According to vdW-DF2, AsEt3 adsorbed on bare Cu(111) (associative (non-dissociative) adsorption at 0.67 nm⁻²) has a d_min(As_ads-Cu_surf) of 2.55 Å.